{"compound": "Ti2CoH2", "space_group": "I4/mmm", "method": "HSE06 hybrid DFT", "calculated E_gap [eV]": 0.0}
{"compound": "Cu₂CdTiS₄", "space_group": "I-42m, #121", "system": "[100] axis strained uniaxially by -1.5%", "method": "r2SCAN50", "calculated E_gap [eV]": 4.6}
{"compound": "SnSiO₄", "space_group": "Cmmm, #65", "system": "+4.5% shear deformation between [001] and [010]", "method": "r2SCAN-L", "calculated E_gap [eV]": 2.4}
{"compound": "In₅GaAsPSb₄", "space_group": "Cm, #8", "method": "HISS+SOC", "calculated E_gap [eV]": 0.3}